1. gas-phase oxidative addition Pt(acac)2 + SiH4 → PtH(SiH3)(acac)2, acac: acetylacetonate: ωB97X-D3(BJ) activation entropy at 298 K and 1 bar (from separated reactants, singlet path) -112.5 J/(mol K), zero-point contribution to the activation enthalpy (from separated reactants, singlet path) 0.1 kJ/mol
2. bare Ru(0001), N atom (bonded to 2 C and Hf) of intact adsorbed Hf(NEtMe)4, coverage 0.63 per nm²: PBEsol ΔSCF on r2SCAN+rVV10 geometries (remark: not checked against measurements; the hole is probably overscreened in this small cell; a charge-transfer final state, so the main line may lie higher) core-level N 1s binding-energy shift (relative to N bonded to 2 C and Hf in gaseous Hf(NEtMe)4, after adding the adsorbate-free surface's work function) 0.24 eV
3. inward migration of oxygen at the Ni/Si-terminated (111) surface of NiSi, axes b < a < c, 1.3 O atoms/nm², from its most stable site on the surface to that up to 2.15 Å deep: rev-vdW-DF2 (remark: not checked against measurements; rough, as the saddle is mainly a motion of other atoms; the saddle leads to a state with a displaced host atom) zero-point correction to the barrier -0.02 eV, rate prefactor (300 °C) 5.4e+12 s⁻¹
4. the second intermediate in the aqueous cleavage of the Si-O bond of Si(OSiH3)F2-OSiH3 (a cluster model of SiO2) by water (helped by ethylenediamine), 3 further explicit waters, etchant at 1 mol/L, associative path; at this point: adduct: ωB97M-V/SMD//B3LYP-D4 Si-O Wiberg bond order (bond to the leaving group) 0.68, intrinsic atomic orbital charge on the central Si 1.92 e, intrinsic atomic orbital charge on the leaving O -1.02 e
5. non-crystalline In–Ga–Zn oxide with [In]:[Ga]:[Zn] = 1:3:2, Ga atom (bonded to 4 O; 3.91 Å from the defect) at interstitial H (charge -1; as H on metal; nearest metals Zn at 1.7 Å, Zn at 1.7 Å, Zn at 2.4 Å, Zn at 3.1 Å and In at 3.1 Å): r2SCAN meta-GGA (remark: such values missed their lab check; a learned potential made the glass; usually not the lowest form at this charge) quadrupole coupling C_Q of ⁷¹Ga 15.9 MHz, field-gradient asymmetry η 0.53
6. wurtzite-type Al$_{0.83}$Sc$_{0.17}$N with gadolinium substituted on 16.7% of the cation sites, cell and ions relaxed to zero stress, single Al$_{32}$Sc$_{8}$Gd$_{8}$N$_{48}$ SQS cell: r2SCAN meta-GGA longitudinal sound speed along c at open circuit 7.74 km/s
7. a-SiCN:H with 21 at.% H (modeled as Si$_{46}$N$_{32}$C$_{26}$H$_{28}$), reaction Si-N + NH3 → Si-NH2 + H-N of one molecule with one Si-N bond, Si–N scission at a site chosen as representative, 1.73 Å bond, target Si bound to 1 H, 2 N and 1 C, leaving-group N shared by 3 Si with its other bonds at 123° and 126° to the cleaved one: r2SCAN+rVV10 (remark: not checked against measurements; the glass is a bond-switching model; other bonds change too; this glass's gap and easiest reactions may be those of defects) energy of the molecule beside the bond before it reacts (relative to the free gas and the empty glass) 1.75 eV
8. Mo(110)–amorphous SiO$_{2}$–Mo(110) junction with O added at an areal density of 1.8 nm⁻², Si atom (bonded to 3 O at 1.66 to 1.72 Å and 1 Mo at 2.63 Å; 2.3 Å into the amorphous SiO2 from the electrode's outer plane) in a stack: PBEsol ΔSCF on r2SCAN geometries (remark: atoms' shifts narrowly missed their lab check; one small model of the interface; the stack has a lower, rebuilt form; the shift's zero is unsure by a few tenths of an eV; the frozen core made Si's shifts 12% too large in test molecules) core-level Si 2p binding-energy shift (relative to the mean line 3 to 5.5 Å from the metal in the amorphous SiO2) -1.47 eV, initial-state part of the Si 2p shift (relative to the mean line 3 to 5.5 Å from the metal in the amorphous SiO2) -0.08 eV, final-state (screening) part of the Si 2p shift (relative to the mean line 3 to 5.5 Å from the metal in the amorphous SiO2) -1.39 eV
9. the (-201) twin boundary in monoclinic ZrO2: r2SCAN meta-GGA (remark: from thin grains and few k-points, so it can be tenths of an eV off) highest occupied level relative to the bulk valence band maximum -0.04 eV, lowest empty level relative to the bulk conduction band minimum 0.03 eV
10. tetragonal-phase (P4mm) PbTiO$_{3}$(001) with SrO-terminated SrRuO$_{3}$(001) top and bottom contacts shorted together, 17 cation planes thick, ending in TiO2, cubic perovskite SrRuO3 strained to fit the film, abrupt single-domain model, with Hf in place of all the outermost cations at its top interface: LDA on r2SCAN+rVV10 geometries (remark: not checked against measurements) energy difference between the polarities (polarized up minus down) 0.40 J/m²
11. an extra Mo atom in amorphous Hf41Si11N48, relaxed from the largest voids, mean over sites: r2SCAN meta-GGA (remark: a learned potential made the glass) Bader charge of Mo (at the easiest hop's saddle) 0.45 e, Bader volume of Mo (at the easiest hop's saddle) 17.7 Å³, magnetic moment of Mo (at the easiest hop's saddle) 0.3 μB, distance from Mo to its nearest atom (at the easiest hop's saddle) 2.11 Å
12. OH⁺ + IrF$_{3}$ + 2e⁻ fragmentation channel of gas-phase IrF$_{3}$(OH) under electron impact: r2SCAN-D4//ωB97X-D3(BJ) (remark: not checked against measurements) thermochemical threshold energy at 0 K 16.57 eV